First-principles data

initially bare amorphous InGaZnO4, then modified (added HF: 7.7 per nm²), recoil ejection of InF from the surface, kick along the outward normal to the group InF as a whole, which has 3 In-O and 2 In-F bonds to the surface and whose In lies 1.80 Å below the highest atom, 1.16 nm² cell at 0 K
functional: r2SCAN molecular dynamics
remark: not checked against measurements; may be off, as the trajectory didn't conserve energy well; a learned potential made the glass; the threshold for a recoil of one of its atoms alone could be quite different
recoil threshold E_th, In removed as InF2(OH): 8.14 eV

a shorted capacitor of wurtzite Al0.67Sc0.33N (0001) between Si-ended NiSi2(111) electrodes, 8 cation planes thick, ordered alloy with zigzag chains of the rarer cation, fluorite-type NiSi2 strained to fit the film, abrupt single-domain model, polarized from bottom to top, with one N vacancy in the outermost layer at the top interface, one per 83 Å², neutral cell, planes counted from the interface that the polarization points away from
functional: r2SCAN+rVV10
remark: not checked against measurements
g(E_F) for cation layer 1: 0.0098 per eV per cation
g(E_F) for cation layer 2: 0.0012 per eV per cation
g(E_F) for cation layer 3: 0.00016 per eV per cation
g(E_F) for cation layer 4: 6.8e-05 per eV per cation
g(E_F) for cation layer 5: 0.00041 per eV per cation
g(E_F) for cation layer 6: 0.0012 per eV per cation

hafnium diboride (space group P6/mmm, #191), N interstitial migration, in the fastest direction, within the (001) plane, under 1 bar of N2, as if the solution stayed dilute and no compound formed
functional: RPBE + harmonic transition-state theory on rescaled r2SCAN geometries and vibrations
remark: not checked against measurements; a lower path may have been missed
log10 permeability in atoms/(m·s) at 100 °C: -52.0
log10 permeability in atoms/(m·s) at 400 °C: -21.0
log10 permeability in atoms/(m·s) at 800 °C: -6.6

A-type lanthanum oxide, Ge–Hf complex (Ge_La–Hf_La), charge +2
functional: r2SCAN meta-GGA
Bader charge of one O atom 0.9 Å from the defect center: -1.38 e
Bader charge of one O atom 2.2 Å from the defect center: -1.32 e
⟨q_Bader⟩ over 2 O atoms at 2.5 Å from the defect centre: -1.38 e
q_Bader(O) at 3.0 Å from the defect centre (mean of 2 atoms, lower-valued of 2 distinct sets there): -1.42 e
mean Bader charge on the 2 O atoms in the higher-valued of 2 groups at 3.0 Å from the defect centre: -1.34 e
⟨q_Bader⟩ over 2 La atoms at 3.2 Å from the defect centre: 2.11 e

amorphous Ga-Zn-O with Ga:Zn = 5:1, O atom (bonded to 3 Ga; 2.84 Å from the defect) at interstitial H (charge +1; as a hydroxyl; nearest metals Ga at 2.4 Å, Ga at 2.5 Å, Ga at 2.9 Å, Ga at 3.1 Å and Zn at 3.3 Å)
functional: HSE06 on r2SCAN geometries
remark: such values missed their lab check; a learned potential made the glass
¹⁷O QCC (C_Q): 5.82 MHz

tetragonal-phase (P4mm) PbTiO3 (001) capacitor with a SrO-ended SrRuO3(001) lower electrode and an Ag(001) upper electrode, shorted, 17 cation planes thick, ending in TiO2, cubic perovskite SrRuO3 and fcc Ag strained to fit the film, abrupt single-domain model, polarized away from the top interface, planes counted from the interface that the polarization points away from
functional: r2SCAN+rVV10
remark: not checked against measurements; the top electrode is strained by up to 5.0%
Bader charge averaged over the cations in cation plane 1: 2.24 e
Bader charge averaged over the cations in cation plane 2: 1.44 e
Bader charge averaged over the cations in cation plane 3: 2.30 e
Bader charge averaged over the cations in cation plane 4: 1.43 e
Bader charge averaged over the cations in cation plane 5: 2.31 e
Bader charge averaged over the cations in cation plane 6: 1.43 e

Si3Ge (P-4m2) with Te on 3.12% of the Ge sites (3.8×10²⁰ cm⁻³), ordered alloy, periodic array of neutral dopants, at the undoped r2SCAN lattice, no spin-orbit coupling
functional: HSE06 on r2SCAN geometries
remark: not checked against measurements; the mass is rough, as the band is strongly mixed
Fermi velocity relative to that of the undoped band, corrected for supercell zone folding: 0.98

a-InGaZnO (In:Ga:Zn = 1:2:1), O atom (bonded to 1 In and 2 Ga; 2.86 Å from the defect) at an O vacancy holding two H (charge 0; as two H on metals; the missing O was bonded to 2 Ga and 1 Zn; nearest metals Zn at 1.7 Å, Ga at 1.9 Å, Ga at 2.1 Å, Ga at 3.1 Å and Zn at 3.3 Å)
functional: r2SCAN meta-GGA
remark: such values missed their lab check; a learned potential made the glass
¹⁷O QCC (C_Q): 5.49 MHz
η (EFG): 0.64

Mg/Hf co-substituted Al0.75Sc0.25N in the layered hexagonal phase, kept flat, with cation-site fractions of 2.08% and 2.08%, respectively, stress-free, one quasi-random Al34Sc12HfMgN48 cell
functional: HSE06 on r2SCAN+rVV10 geometries
remark: not checked against measurements
energy relative to the wurtzite phase: 99.9 meV per formula unit

H interstitial near the interfaces of ZrO2 on SiO2 on Si(001), 1.3 Å into the amorphous SiO2 from interface 1, the upper (001) face of Si against SiO2, bonded to 1 O at charge +1, bonded to 1 Si at charge -1
functional: HSE06 hybrid DFT
remark: one site in one model; its rebonding leaves an atom further out short of a bond
spin-only total magnetic moment of the supercell, charge state 0: 1 μB
closest-neighbor bond length of the H atom, to Si, charge state 0: 1.477 Å
partial charge of the hydrogen atom from intrinsic atomic orbitals, charge state 0: -0.16 e
highest Hirshfeld atomic spin density, on Si, q = 0: 0.48 μB

ordered Hf0.5Zr0.5O2 (space group Pc, #7), vacancy–vacancy complex (Va_O–Va_Zr), on the O site with 1 Hf + 2 Zr neighbours at a mean 2.11 Å, net spin 0 μB at charge -2 and 1 μB at charge -3
functional: HISS
remark: the host also self-traps holes; such values missed their lab check
vertical emission energy for radiative capture of a hole by the defect in charge state -3: 4.42 eV

tungsten trioxide (space group P21/c, #14), Mn atom occupying a W lattice site (Mn_W)
functional: r2SCAN with HSE06 band edges
remark: less sure for a partly filled d or f shell; the host's gap is unsure; this method missed its lab check
ε(+1/-2) − E_v: 1.41 eV
E_c − ε(+1/-2): 1.70 eV

Al(C2H5)2(EtCp) adsorbed on Al-terminated Ni2Al3(10-11)
functional: r2SCAN+rVV10//rev-vdW-DF2
remark: the same calculation in rev-vdW-DF2 missed its lab check on binding energies; an adsorbate's ring lies on the surface, and has nearly left its metal
ΔG_ads (harmonic approximation, 200 °C, 10 Pa): -0.79 eV
ΔG_ads (harmonic approximation, 300 °C, 10 Pa): -0.49 eV
ΔG_ads (harmonic approximation, 400 °C, 10 Pa): -0.18 eV

molybdenum phosphide (space group P-6m2, #187), B interstitial migration, in the fastest direction, along [001]
functional: PBEsol + harmonic transition-state theory on rescaled r2SCAN geometries and vibrations
remark: not checked against measurements; most of the impurity would be trapped at vacancies, so a measured diffusivity would be lower
common logarithm of the diffusion constant in m² s⁻¹ at 100 °C: -17.7
common logarithm of the diffusion constant in m² s⁻¹ at 400 °C: -12.6
common logarithm of the diffusion constant in m² s⁻¹ at 800 °C: -10.3
Arrhenius activation energy E_a of diffusion at 400 °C: 0.84 eV
log₁₀ of the diffusivity prefactor in m²/s at 400 °C: -6.3

reaction Cu(hfac)(cod)* → Cu(hfac)* + cod* on Al-terminated θ-CuAl2(001) precovered with 21.9 Cu per nm², 1.83 nm² cell, cod: 1,5-cyclooctadiene, hfac: hexafluoroacetylacetonate
functional: RPBE//rev-vdW-DF2
remark: the barrier may be far too high, as the path may not begin at the reactant's lowest pose; counts from the reactant's rearranged layer; the top may be too high, as its layer is in a higher form than the reactant's; the layer is metastable; only an estimate, as no saddle converged
E_TS relative to the gas-phase reactant: 0.63 eV

3-atom Sn cluster on the bare TaC(100) surface, lowest flat-lying form
functional: r2SCAN+rVV10
shortest Sn-Sn bond length in the cluster: 3.21 Å
shortest bond length to surface C: 2.23 Å
q_B(cluster): 0.39 e
sum of the Hirshfeld spin moments of the cluster atoms: 0.0 μB
adhesion energy of the cluster to the support, without cluster relaxation energy (positive = attractive): 7.39 eV